1. pristine Cu₂O(111), surface Cu atom (bonded to O, and to Cl of the adsorbate; 0.7 Å below the adsorbate-free surface's top heavy atom) beside reacted SiMe3Cl (split into C3H9Si (on Cu and O) and Cl (on Cu)), areal coverage of 0.81 per square nanometer: PBEsol ΔSCF on r2SCAN+rVV10 geometries (remark: its lab check passed, but had no case like this; another termination may be more stable; the surface is metastable, as it has a lower form; includes a rearrangement of the slab; other products may be lower; less sure for a transition metal in a compound) Cu 2p3/2 core-level shift with respect to the substrate line 0.26 eV